{"compound": "polar orthorhombic (Pca21) HfO2 with Al on 6.25% of the cation sites and compensating vacancies on 1.56% of the O sites", "system": "(111) film at +2% biaxial strain, one quasi-random Hf30Al2O63 cell, uniform polarization reversal through the tetragonal structure", "method": "HSE06 on r²SCAN+rVV10 geometries", "remark": "not checked against measurements; the tetragonal structure is distorted", "switching barrier [meV per formula unit]": 42.7}
{"compound": "bare Co(0001) surface", "system": "C atom (bonded to H and 2 C, and to Co of the surface; one of 2 alike) of intact adsorbed pyrrole, coverage 1.19 × 10¹⁴ cm⁻²", "method": "r²SCAN ΔSCF on r²SCAN+rVV10 geometries", "remark": "not checked against measurements", "core-level C 1s binding-energy shift (relative to C bonded to H and 2 C in gaseous pyrrole, after adding the adsorbate-free surface's work function) [eV]": -0.48, "initial-state part of the C 1s shift (relative to C bonded to H and 2 C in gaseous pyrrole, after adding the adsorbate-free surface's work function) [eV]": 2.71, "final-state (screening) part of the C 1s shift (relative to C bonded to H and 2 C in gaseous pyrrole, after adding the adsorbate-free surface's work function) [eV]": -3.19}
{"compound": "amorphous HfO2 with 6.7 OH per nm²", "system": "band of the O-H stretch of OH bonded to Hf (one mode per cell), 1.2 nm² cell", "method": "PBEsol", "remark": "not checked against measurements; one small patch, and a learned potential made the glass", "infrared intensity (per cell, field normal to the surface) [km/mol]": 4.6}
{"compound": "gas-phase conversion of Al(CH3)2Cl to Al(SiHCl2)(CH3)2 via silylation by SiH2Cl2 with release of HCl", "method": "transition-state theory with Eckart tunneling on PW6B95-D3(BJ)//ωB97X-D3(BJ)", "remark": "not checked against measurements", "log10 of the rate constant in cm³ molecule⁻¹ s⁻¹ (100 °C, high-pressure limit)": -36.5, "log10 of the rate constant in cm³ molecule⁻¹ s⁻¹ (200 °C, high-pressure limit)": -31.8, "log10 of the rate constant in cm³ molecule⁻¹ s⁻¹ (300 °C, high-pressure limit)": -28.7, "log10 of the rate constant in cm³ molecule⁻¹ s⁻¹ (400 °C, high-pressure limit)": -26.5}
{"compound": "self-trapped holes (a peroxide at charge +2) in amorphous In-Ga oxide (In:Ga = 1:2)", "system": "on atoms within a few Å of an O site at the top of the valence band, originally bonded to Ga at 1.84 Å, Ga at 1.88 Å, Ga at 1.96 Å", "method": "r2SCAN", "remark": "a learned potential made the glass; not checked against measurements, and a related check on crystals missed; a single hole may be bound too weakly; one site in one model", "effective correlation energy U [eV]": -0.21}
{"compound": "the reaction cyclo[C(C(CH)(CH3))CCHC(CH3)(O)CHCH]* → cyclo[C(C(C)(CH3))CCHC(CH3)(O)CHCH]* + H* on Ru(10-11)", "method": "rev-vdW-DF2", "remark": "not checked against measurements", "reaction energy (each species adsorbed separately) [eV]": -0.19}
{"compound": "amorphous SiO2 with 4.1 OH per nm²", "system": "reaction O-[C5H13O2Si]* + MoO2Cl2 → O-MoOCl2(O[C5H13O2Si])* at a full inhibitor layer of trimethoxy(propyl)silane (bound by Si(nPr)(OMe)3 + H* → SiC5H13O2* + CH4O; 2.8 per nm²), less one molecule per cell,, 1.45 nm² cell, gas at 10 Pa", "method": "transition-state theory on r²SCAN+rVV10", "remark": "not checked against measurements; from a constrained structure, not a true saddle; one patch of a glass that a learned potential made; the product can fall back, so it assumes a further step that takes 1 s; the slab has a lower form; the true top may be higher; with estimated vibrations", "log10 of the net rate per site in s⁻¹, ignoring competing reactions (250 °C)": -10.9, "log10 of the net rate per site in s⁻¹, ignoring competing reactions (400 °C)": -11.5, "log10 of the net rate per site in s⁻¹, ignoring competing reactions (550 °C)": -11.9}
{"compound": "a free-standing (110) film of 8 cation layers cut from polar orthorhombic (Pca21) ZrO2", "system": "polar axis c, with 3 HF taken up on each face per 37 Å² cell", "method": "r²SCAN+rVV10", "remark": "not checked against measurements", "change from the bulk in the spacing between cation layers 1 and 2 (counted from the surface, mean of both faces) [%]": 2.8, "change from the bulk in the spacing between cation layers 2 and 3 (counted from the surface, mean of both faces) [%]": -1.5, "change from the bulk in the spacing between cation layers 3 and 4 (counted from the surface, mean of both faces) [%]": 2.2, "change from the bulk in the spacing between cation layers 4 and 5 (counted from the surface, mean of both faces) [%]": -1.1}
{"compound": "GaN(10-10), with one F on each top Ga and one H on each top N", "system": "band of the Ga-F stretch of F bonded to Ga (6 modes per cell), cell covering 1.0 square nanometres", "method": "r²SCAN+rVV10", "harmonic wavenumber (intensity-weighted mean) [cm-1]": 663, "harmonic wavenumber with D in place of H [cm-1]": 661}
{"compound": "transition state for gas-phase ligand exchange between TiCl4 and Al(C2H5)3 to give Ti(C2H5)Cl3 and Al(C2H5)2Cl", "system": "step 2 of 2 along the singlet reaction coordinate", "method": "ωB97X-D3(BJ)", "Ti-Cl distance (bond that the reaction breaks) [Å]": 2.78, "Ti-Cl Mayer bond order (bond that the reaction breaks)": 0.33, "Al-C distance (bond that the reaction breaks) [Å]": 2.94, "Al-C Mayer bond order (bond that the reaction breaks)": 0.06, "Ti-C distance (bond that the reaction forms) [Å]": 2.07, "Ti-C Mayer bond order (bond that the reaction forms)": 1.06}
{"compound": "otherwise clean silicon (001) surface with (2×1) terraces separated by rebonded SB steps", "system": "reaction SiH2Cl* → SiH2* + Cl* (decomposition of an adsorbed fragment; the group's Cl moves to a surface Si atom that is three or more bonds from its site, and its Si atom bonds to a surface Si atom that is bonded to its site) at two neighbouring rebonded atoms at a step's foot (Si-SiH2Cl and Si-Cl), cell cross-section 4.73 nm² parallel to the surface", "method": "rev-vdW-DF2//r²SCAN+rVV10", "remark": "r2SCAN+rVV10 missed its lab check on barriers; a bare dimer is flat rather than buckled in some state; its electronic state is in doubt; the steps were kept buckled, though a level form with spins is lower in some methods", "activation barrier [eV]": 0.94, "reverse barrier [eV]": 1.25}
{"compound": "orthorhombic Ru2Si (ruthenium silicide)", "space_group": "Pnma", "system": "vacant silicon site (Va_Si)", "method": "r2SCAN", "remark": "not checked against measurements; its lowest form is Ru vacancy plus Ru on Si's site", "migration volume (along b) [Å³]": -0.7, "Vineyard attempt frequency (along b) [THz]": 250, "magnitude of the saddle's imaginary frequency (along b) [THz]": 2.9}
{"compound": "vacant O site in amorphous In–Ga–Zn oxide (In:Ga:Zn = 1:3:6)", "method": "DD-PBE0", "remark": "a learned potential made the glass; not checked against measurements; in r2SCAN it would probably ionise first at most sites; a larger cell would probably lower r2SCAN's barrier at most sites", "standard deviation over sites of the lowest single-hop barrier (charge 0, the vacancy moves) [eV]": 0.71}
{"compound": "interstitial H in a stack of orthorhombic Hf0.5Zr0.5O2 between TiN(111) electrodes", "system": "interface 1, 2.6 Å on the electrode side, density per area 6.3×10¹³ cm⁻²", "method": "r2SCAN", "remark": "one site in one model; far spins add noise; not checked against measurements", "formation energy at the electrode's Fermi level (against H2 molecules) [eV]": 2.09}
{"compound": "interstitial H at the interfaces of SiO2 on both polar surfaces of GaN", "system": "N-face (000-1) GaN against SiO2, interface 2, 2.2 Å into the GaN, neighbours 1 N (charge +1) or 3 Ga (charge -1)", "method": "r2SCAN", "remark": "one site in one model; a metastable level in HSE06; the same calculation in HSE06 missed its lab check", "transition level above valence band of GaN (0/-1) [eV]": 1.16}
{"compound": "4H-carborundum", "space_group": "P63mc", "system": "vacancy-fluorine pair (Va_Si–F_i), 4H polytype, charge -2, spin 1/2, on the quasi-cubic site of Si, about Cs symmetry, nucleus: C with 3 Si at 1.82 to 1.83 Å, with the most spin", "method": "HSE06", "isotropic ¹³C hyperfine coupling a [MHz]": 94.9, "axial ¹³C hyperfine coupling b (A∥ = a + 2b) [MHz]": 61.0, "net spin on the atom (in its Voronoi cell) [electrons]": 0.669, "net s spin on the atom (in its PAW sphere) [electrons]": 0.025, "net p spin on the atom (in its PAW sphere) [electrons]": 0.345}
{"compound": "amorphous In-Ga-Zn oxide (In:Ga:Zn = 3:1:2)", "system": "Zn atom (bonded to 4 O; 3.69 Å from the defect) at an O vacancy holding one H (charge +1; as H on metal; the missing O was bonded to 4 In; nearest metals In at 2.1 Å, In at 2.3 Å, In at 2.3 Å, In at 2.5 Å and Ga at 3.5 Å)", "method": "LAK on r²SCAN geometries", "remark": "such values missed their lab check; a learned potential made the glass; the sign means little, as η is near 1", "quadrupole coupling C_Q of ⁶⁷Zn [MHz]": 17.1}
{"compound": "amorphous InGaZnO4 of low density (5.53 g/cm³)", "system": "Zn atom (bonded to 4 O; 3.43 Å from the defect) at an O vacancy (charge 0; the missing O was bonded to 1 In, 1 Ga and 1 Zn; nearest metals Zn at 1.4 Å, Ga at 1.7 Å, In at 1.9 Å, Zn at 2.8 Å and Zn at 3.4 Å)", "method": "HSE06 on r²SCAN geometries", "remark": "such values missed their lab check; a learned potential made the glass; the sign means little, as η is near 1", "quadrupole coupling C_Q of ⁶⁷Zn [MHz]": -21.8}
{"compound": "F2/β-Ga2O3(010) (clean surface)", "system": "coverage 0.73 per nm², reacted: split into 2 × F (on Ga), 1 F-F bond opened", "method": "rev-vdW-DF2//r²SCAN+rVV10", "remark": "not checked against measurements; its spin isn't that in which it was relaxed; the program warned about an electronic state; the gap nearly closes, so it's sensitive to the cell and method; the surface is metastable, as it has a lower form", "reactive adsorption energy from the gas (negative if exothermic) [eV]": -5.67}
{"compound": "gaseous Ti(GeH3)Cl3⁺", "system": "doublet, rearranged, cation of: trichloro(germyl)titanium", "method": "ωB97X-D3(BJ)", "zero-point energy [eV]": 0.786, "lowest harmonic wavenumber [cm-1]": 13, "highest harmonic wavenumber [cm-1]": 2296}
{"compound": "hexagonal molybdenum monocarbide", "space_group": "P-6m2", "system": "copper diffusion by exchange with a vacancy, substitutional on the C site, paired with V_C", "method": "r2SCAN", "remark": "not checked against measurements; activation energies built on it missed their lab check", "migration barrier (within the (001) plane) [eV]": 1.99, "upper bound on the migration barrier (in all three dimensions) [eV]": 4.42, "top of the highest hop in which the guest moves (above the lowest guest-vacancy pair) [eV]": 0.52}
{"compound": "TiO2 (rutile)", "system": "strained (001) film, lattice-matched in plane to RuO2, P42/mnm structure", "method": "LDA", "remark": "not checked against measurements", "strain energy relative to the stress-free cell [meV per formula unit]": 55.6, "mean in-plane stress (positive if tensile) [GPa]": -11.5, "imposed biaxial strain (positive if tensile) [%]": -2.67}
{"compound": "gas-phase reaction MnCp2 → MnCp + Cp", "method": "ωB97M-V//PBE0-D3(BJ)", "remark": "not checked against measurements; a ground state's spin is unsure", "bond dissociation enthalpy at 298 K [kJ/mol]": 306.0, "Gibbs energy of reaction at 298 K and 1 bar [kJ/mol]": 260, "Gibbs energy of reaction at 500 K and 1 bar [kJ/mol]": 226, "Gibbs energy of reaction at 700 K and 1 bar [kJ/mol]": 192}
{"compound": "rutile SnO2", "space_group": "P42/mnm", "system": "Zn on Sn's site", "method": "DD-RSH-CAM", "distance from the Zn atom to its nearest neighbour, O (charge -2) [Å]": 2.11, "displacement of the Zn atom from the lattice site (charge -2) [Å]": 0.01}